{"formula": "VTiCN", "sg": "P4/mmm", "case": "-1% axial strain in the [001] direction", "xc": "GFN1-xTB (tight binding)", "E(ε) − E(0) [meV per atom]": 0.949, "uniaxial stress (tension positive) [GPa]": -3.898}
{"formula": "CuAu-ordered Ga₀.₅Al₀.₅N", "case": "-1.5% axial strain in the [001] direction", "xc": "LDA", "E(ε) − E(0) [meV per atom]": 1.353}
{"formula": "Sr₂HfNbO₆", "sg": "I4/m", "case": "(100) biaxial strain, ε_∥ = -2.25%, ε_⊥ = 0", "xc": "PET-OMat-S (machine-learned potential)", "E(ε) − E(0) [meV per atom]": 17.66, "average of the two in-plane principal stresses (tension taken as positive) [GPa]": -9.636}
{"formula": "Mg2Zn5O7", "sg": "R3m", "case": "+1% biaxial strain in the (10-10) plane, other dimensions held", "xc": "r2SCAN", "E(ε) − E(0) [meV per atom]": 2.271, "average of the two in-plane principal stresses (tension taken as positive) [GPa]": 3.158}
{"formula": "ReO3-type WO₃", "case": "uniaxial ε_[110] = -1.5%, ε_⊥ = 0", "xc": "r2SCAN", "E(ε) − E(0) [meV per atom]": 4.687, "uniaxial stress (tension positive) [GPa]": -6.732}
{"formula": "Al2AsSb", "sg": "R3m", "case": "-1% biaxial strain in the (11-20) plane", "xc": "PBE", "E(ε) − E(0) [meV per atom]": 2.170, "average of the two in-plane principal stresses (tension taken as positive) [GPa]": -1.248}
{"formula": "YBiSbO₄Br", "sg": "I4/mmm", "case": "(001) biaxial strain, ε = +1.5%", "xc": "PBEsol", "E(ε) − E(0) [meV per atom]": 5.563, "average of the two in-plane principal stresses (tension taken as positive) [GPa]": 3.583}
{"formula": "Li₂CdSiTe₄", "sg": "I-4", "case": "sheared by +2.25% between the [100] and [001] axes", "xc": "PW91", "remark": "doubtful: it includes the strain energy of another functional's geometry", "E(ε) − E(0) [meV per atom]": 0.740}
{"formula": "Ge2PBr", "case": "sheet, -2% biaxial strain in its plane", "xc": "MACE-MPA-0 (machine-learned potential)", "E(ε) − E(0) [meV per atom]": 4.393, "mean in-plane stress (σ_xx + σ_yy)/2 (negative in compression) [N/m]": -1.721}
{"formula": "LiPS₃", "sg": "C2/m", "case": "-1% axial strain in the [010] direction", "xc": "SevenNet-l3i5+D3(BJ) (machine-learned potential)", "E(ε) − E(0) [meV per atom]": 0.199, "uniaxial stress (tension positive) [GPa]": -0.324}
{"formula": "ordered Ge₀.₂₅Si₀.₇₅", "sg": "P-4m2", "case": "(100) biaxial strain, ε = -1.5%", "xc": "Tersoff (force field)", "E(ε) − E(0) [meV per atom]": 5.780, "average of the two in-plane principal stresses (tension taken as positive) [GPa]": -3.055}
{"formula": "ordered Sn₀.₅Ge₀.₂₅Si₀.₂₅", "sg": "Pmm2", "case": "(001) biaxial strain, ε = +1.5%", "xc": "GFN1-xTB (tight binding)", "E(ε) − E(0) [meV per atom]": 2.818, "average of the two in-plane principal stresses (tension taken as positive) [GPa]": 1.079}
{"formula": "CoNi₂Si₆", "sg": "I4/mmm", "case": "(110) biaxial strain, ε = -1%", "xc": "SevenNet-l3i5 (machine-learned potential)", "E(ε) − E(0) [meV per atom]": 0.768, "average of the two in-plane principal stresses (tension taken as positive) [GPa]": -0.925}
{"formula": "Ga₂NP", "sg": "P3m1", "case": "(0001) biaxial strain, ε = -1%", "xc": "PET-OMat-S (machine-learned potential)", "E(ε) − E(0) [meV per atom]": 2.221, "average of the two in-plane principal stresses (tension taken as positive) [GPa]": -2.215}
{"formula": "Sc₃TiN₄", "sg": "Pm-3m", "case": "+3% axial strain in the [111] direction", "xc": "r2SCAN", "E(ε) − E(0) [meV per atom]": 13.23, "uniaxial stress (tension positive) [GPa]": 13.12}
{"formula": "8H-SiC", "case": "(10-10) biaxial strain, ε = -1.5%", "xc": "PET-OMat-S (machine-learned potential)", "E(ε) − E(0) [meV per atom]": 8.174, "average of the two in-plane principal stresses (tension taken as positive) [GPa]": -8.477}
{"formula": "Al3P2As", "sg": "P3m1", "case": "+1.5% uniaxial strain along [1-100], other dimensions held", "xc": "PBE", "E(ε) − E(0) [meV per atom]": 2.108, "uniaxial stress (tension positive) [GPa]": 2.059}
{"formula": "HfPtS₄", "sg": "P2/m", "case": "uniaxial ε_[100] = +2%, ε_⊥ = 0", "xc": "MACE-MPA-0+D3(BJ) (machine-learned potential)", "E(ε) − E(0) [meV per atom]": 1.504, "uniaxial stress (tension positive) [GPa]": 1.149}
{"formula": "ordered In₀.₅Ga₀.₅As", "sg": "Cm", "case": "uniaxial ε_[010] = +2.4%, ε_⊥ = 0", "xc": "PBEsol", "E(ε) − E(0) [meV per atom]": 4.237, "uniaxial stress (tension positive) [GPa]": 2.429}
{"formula": "Sb2As2Se3Te3", "sg": "Pm", "case": "+2.4% uniaxial strain along [100]", "xc": "PET-OMAD-S+D3(BJ) (machine-learned potential)", "E(ε) − E(0) [meV per atom]": 1.464, "uniaxial stress (tension positive) [GPa]": 0.758}
{"formula": "In₅GaNAs₅", "sg": "Cm", "case": "-1.5% axial strain in the [001] direction", "xc": "PET-OMat-S (machine-learned potential)", "E(ε) − E(0) [meV per atom]": 1.013, "uniaxial stress (tension positive) [GPa]": -0.824}
{"formula": "ordered Ge₀.₅Si₀.₅C", "sg": "R3m", "case": "(11-20) biaxial strain, ε = +0.5%", "xc": "PBEsol", "E(ε) − E(0) [meV per atom]": 0.836, "average of the two in-plane principal stresses (tension taken as positive) [GPa]": 2.509}
{"formula": "Mg₂Cd₂ZnHgTe₆", "sg": "C2", "case": "(100) biaxial strain, ε_∥ = +1%, ε_⊥ = 0", "xc": "CHGNet 0.3.0 (machine-learned potential)", "E(ε) − E(0) [meV per atom]": 1.473, "average of the two in-plane principal stresses (tension taken as positive) [GPa]": 0.650}
{"formula": "ZrGe₂SiO₈", "sg": "Cmmm", "case": "(001) biaxial strain, ε = -0.8%", "xc": "PET-MAD-S 1.6+D3(BJ) (machine-learned potential)", "E(ε) − E(0) [meV per atom]": 1.591, "average of the two in-plane principal stresses (tension taken as positive) [GPa]": -3.365}
{"formula": "ordered Hf₀.₅Ti₀.₅O₂", "sg": "P2₁", "case": "(001) biaxial strain, ε = -1.6%", "xc": "PET-OMat-S (machine-learned potential)", "E(ε) − E(0) [meV per atom]": 6.834, "average of the two in-plane principal stresses (tension taken as positive) [GPa]": -6.562}
{"formula": "LaY₅Al₂O₁₂", "sg": "Cm", "case": "sheared by +2.25% between the [001] and [010] axes", "xc": "r2SCAN", "E(ε) − E(0) [meV per atom]": 1.257, "shear component of the stress tensor [GPa]": 1.312}
{"formula": "LaAg₂", "sg": "Imma", "case": "(010) biaxial strain, ε = +3%", "xc": "MACE-MPA-0 (machine-learned potential)", "E(ε) − E(0) [meV per atom]": 12.48, "average of the two in-plane principal stresses (tension taken as positive) [GPa]": 2.573}
{"formula": "BaCaAu₂Si₂", "sg": "Pmm2", "case": "-1.5% axial strain in the [001] direction", "xc": "PET-OMAD-S (machine-learned potential)", "E(ε) − E(0) [meV per atom]": 1.348, "uniaxial stress (tension positive) [GPa]": -1.255}
{"formula": "GaAl₂P₂As", "sg": "Cm", "case": "(001) biaxial strain, ε = +1%", "xc": "SevenNet-0 (machine-learned potential)", "E(ε) − E(0) [meV per atom]": 1.902, "average of the two in-plane principal stresses (tension taken as positive) [GPa]": 1.403}
{"formula": "In₃GaSe₂S₂", "sg": "P3m1", "case": "(0001) biaxial strain, ε_∥ = +4.5%, ε_⊥ = 0", "xc": "LDA", "remark": "doubtful: it includes the strain energy of another functional's geometry", "E(ε) − E(0) [meV per atom]": 55.02}
{"formula": "wurtzite GaP", "sg": "P6₃mc", "case": "(0001) biaxial strain, ε = +1.5%", "xc": "GFN1-xTB (tight binding)", "E(ε) − E(0) [meV per atom]": 4.790, "average of the two in-plane principal stresses (tension taken as positive) [GPa]": 2.204}
{"formula": "ε-FeSi", "sg": "P213", "case": "+2% biaxial strain in the (111) plane", "xc": "PET-MAD-S 1.6 (machine-learned potential)", "E(ε) − E(0) [meV per atom]": 11.94, "average of the two in-plane principal stresses (tension taken as positive) [GPa]": 8.537}